First-principles data

RbK₂SbBr₆ (R3), neutral Rb vacancy, 40 atoms per supercell, pure elements as reference by r2SCAN meta-GGA → E$_f$ 4.32 eV
tetragonal Nb$_2$Ge (I4/mcm), N$_\text{i}^{0}$, 24-atom supercell, Nb-rich conditions by r²SCAN+SOC (remark: doubtful: it includes the strain energy of another functional's geometry) → E$_f$ -0.83 eV
tetragonal MgY$_3$Ag$_4$ (P4/mmm), V$_\text{Ag}^{0}$, 32-atom supercell, elemental reference states by r2SCAN meta-GGA → E$_f$ 1.16 eV
triclinic LiMoS$_2$ (P$\bar{1}$), S$_\text{Li}^{0}$ (site 2 of 2), 32-atom supercell, elemental reference states by r²SCAN+rVV10 → E$_f$ 3.55 eV